{"compound": "reaction Ni(iPr-dad)2* → Ni(CH3CH(CH3)NCHCHNC(CH3)CH3)(iPr-dad)* + H* on Ni/Si-terminated NiSi(111) precovered with 13.0 Si per nm²", "system": "1.54 nm² cell, iPr-dad: 1,4-diisopropyl-1,4-diazabutadiene", "method": "r2SCAN+rVV10//rev-vdW-DF2", "remark": "this method puts whole depositions too far uphill; the surface itself rearranges; the search may have missed a lower arrangement of the layer", "reaction energy (each species adsorbed separately) [eV]": -2.04}
{"compound": "near-interface Ge dangling bond with two O and one Ge back-bonds at GeO2 on Ge(001) (model 2)", "system": "1.1 Å into the amorphous GeO2 from interface 1, total charge 0, reaction: Ge• + H2 → Ge-H + H", "method": "HSE06", "remark": "one path at one site in one model; the products have a lower arrangement; not checked against measurements", "energy of the final state relative to the neutral dangling bond alone and H2 in the gas [eV]": 1.38}